DFT results

## V2CuGa (P21/m)
HSE06 results
volume: 13 Å³/atom

## V3SeS3 (Cm)
r2SCAN results
volume: 17 Å³/atom

## LaLuAl2O6 (P4/mmm, No. 123)
HSE06 results
volume: 10 Å³/atom

## LaSbO4 (I41/a)
r2SCAN results
volume: 14 Å³/atom

## CaH4O2Br2 (C2/m, No. 12)
MACE-MPA-0 (machine-learned potential) results
remark: doubtful
volume: 19 Å³/atom

## ScTiIrNi (F-43m, No. 216)
MACE-MPA-0 (machine-learned potential) results
volume: 16 Å³/atom

## UVC2 (Pnma, No. 62)
r2SCAN results
volume: 12 Å³/atom

## MgBeC (F-43m, No. 216)
HSE06 results
volume: 10 Å³/atom